First-principles data

coherent epitaxial Mg layer on clean c-TaN(100), 2 ML coverage
functional: r2SCAN+rVV10
remark: includes a change of the substrate itself; a soft, vacancy-free slab, unlike the real crystal
shortest distance from the first layer to substrate N: 2.43 Å